Simulation summary

aqueous-phase Ge–H bond cleavage by H2O in a Ge(GeH3)(OH)2–H cluster representing germanium, 3 further explicit waters, in pure water, associative path / r2SCAN-D4/SMD//B3LYP-D4 (remark: this method missed its lab check; ωB97M-V's barriers for Ge and SiGe are far above those from measured etch rates) / Gibbs energy barrier at 25 °C (largest rise from the reactants or any minimum reached first) 117.2 kJ/mol / log10 of the Eyring rate per bond in s⁻¹ (25 °C, in pure water) -7.7
aqueous cleavage of the Si-O bond of Si(CH2Cl)(OH)2-OSiH3 (a cluster model of a low-k film or a silane's monolayer) by HF2⁻, 3 further explicit waters, etchant at 1 mol/L, associative path / LC-ωPBE-D3(BJ)/SMD//B3LYP-D4 (remark: this method missed its lab check) / Gibbs energy barrier at 25 °C (largest rise from the reactants or any minimum reached first) 61.6 kJ/mol / log10 of the Eyring rate per bond in s⁻¹ (25 °C, 1 mol/L of etchant) 2.0
the aqueous cleavage of the In-O bond of [In(OH)3-OSi(OH)3]⁻ (a cluster model of a silicate of In) by H2O2 (keeping its O-O bond), 3 further explicit waters, etchant at 1 mol/L, a path on which the metal first binds the new group / PBE0-D3(BJ)/SMD//B3LYP-D4 (remark: this method missed its lab check; the metal has fewer neighbors than in many solids, so may react far more easily than its film; the metal may hold too few waters; ωB97M-V's barriers on metals are below measured ones; forms with a further bridge, which can be much lower, were left out) / Gibbs energy barrier at 25 °C (largest rise from the reactants or any minimum reached first) 36.6 kJ/mol / log10 of the Eyring rate per bond in s⁻¹ (25 °C, 1 mol/L of etchant) 6.4
Si–O bond breaking by H3PO4(aq) in the oxide of SiGe modeled as a Si(OH)3-OGe(OH)3 cluster, 3 further explicit waters, etchant at 1 mol/L, associative path / ωB97M-V/C-PCM//B3LYP-D4 (remark: this method missed its lab check) / Gibbs energy barrier at 25 °C (largest rise from the reactants or any minimum reached first) 67.7 kJ/mol / log10 of the Eyring rate per bond in s⁻¹ (25 °C, 1 mol/L of etchant) 0.9
HCl-induced splitting of AlF2(H2O)-OAl(OH)2(H2O) (Al2O3 model cluster) at its Al–O bond under aqueous conditions, 3 further explicit waters, etchant at 1 mol/L, its parts already together, a path on which the metal first binds the new group / ωB97M-V/C-PCM//B3LYP-D4 (remark: this method missed its lab check; the metal has fewer neighbors than in many solids, so may react far more easily than its film; the metal may hold too few waters; ωB97M-V's barriers on metals are below measured ones; forms with a further bridge, which can be much lower, were left out) / Gibbs energy barrier at 25 °C (largest rise from the reactants or any minimum reached first) 42.8 kJ/mol / log10 of the Eyring rate per bond in s⁻¹ (25 °C, 1 mol/L of preassociated etchant) 5.3
OH⁻ attack on GeH2(SiH3)–H (molecular model of SiGe) in water with rupture of the Ge–H bond, 3 further explicit waters, etchant at 1 mol/L, direct path with no adduct / ωB97M-V/SMD//B3LYP-D4 (remark: this method missed its lab check; ωB97M-V's barriers for Ge and SiGe are far above those from measured etch rates) / Gibbs energy barrier at 25 °C (largest rise from the reactants or any minimum reached first) 120.5 kJ/mol / log10 of the Eyring rate per bond in s⁻¹ (25 °C, 1 mol/L of etchant) -8.3 / log10 of the second-order Eyring rate constant per bond in L mol⁻¹ s⁻¹ (25 °C, dilute limit) -8.3
aqueous cleavage of the Si-O bond of SiF3-OSi(OH)3 (a cluster model of SiO2) by water (helped by NH4⁺), 3 further explicit waters, etchant at 1 mol/L, an alternative to the lowest path found, associative path / ωB97M-V/SMD//B3LYP-D4 (remark: this method missed its lab check) / Gibbs energy barrier at 25 °C (largest rise from the reactants or any minimum reached first) 40.8 kJ/mol
HF-induced splitting of Si(OSiH3)(OH)2-OH (SiO2 model cluster) at its Si–O bond under aqueous conditions, 3 further explicit waters, etchant at 1 mol/L, associative path / DLPNO-CCSD(T)/CBS//B3LYP-D4 plus ωB97M-V/SMD solvation (remark: this method missed its lab check) / Gibbs energy barrier at 25 °C (largest rise from the reactants or any minimum reached first) 65.7 kJ/mol / log10 of the Eyring rate per bond in s⁻¹ (25 °C, 1 mol/L of etchant) 1.3
the aqueous cleavage of the Si-Si bond of Si(SiH3)F2-SiH3 (a cluster model of silicon) by OH⁻ with N(CH3)4⁺, 3 further explicit waters, etchant at 1 mol/L, its parts already together, associative path / ωB97M-V/C-PCM//B3LYP-D4 (remark: this method missed its lab check) / Gibbs energy barrier at 25 °C (largest rise from the reactants or any minimum reached first) 36.4 kJ/mol / log10 of the Eyring rate per bond in s⁻¹ (25 °C, 1 mol/L of preassociated etchant) 6.4
the aqueous cleavage of the Si-N bond of SiF3-NHSiH3 (a cluster model of silicon nitride) by water (helped by H3PO4), 3 further explicit waters, etchant at 1 mol/L, associative path / LC-ωPBE-D3(BJ)/SMD//B3LYP-D4 (remark: this method missed its lab check; ωB97M-V's Si-N barriers are far below those from measured etch rates) / Gibbs energy barrier at 25 °C (largest rise from the reactants or any minimum reached first) 43.9 kJ/mol / log10 of the Eyring rate per bond in s⁻¹ (25 °C, 1 mol/L of etchant) 5.1
Si-O hydrolysis by H2O (aqueous, HSQ cluster model SiH(OSiH3)2-OSiH3), 3 further explicit waters, in pure water, associative path / ωB97M-V/SMD//B3LYP-D4 (remark: this method missed its lab check) / Gibbs energy barrier at 25 °C (largest rise from the reactants or any minimum reached first) 86.0 kJ/mol / log10 of the Eyring rate per bond in s⁻¹ (25 °C, in pure water) -2.3
hydrolytic cleavage of the silicon–carbon bond in Si(OH)3-CH2SiH3 (a molecular model for SiC or SiCO) by H3O⁺ in aqueous acid, 2 further explicit waters, etchant at 1 mol/L, dissociative path / ωB97M-V/C-PCM//B3LYP-D4 (remark: this method missed its lab check; probably too high, as the hydronium must stay beside the bond) / Gibbs energy barrier at 25 °C (largest rise from the reactants or any minimum reached first) 145.1 kJ/mol / log10 of the Eyring rate per bond in s⁻¹ (25 °C, 1 mol/L of etchant) -12.6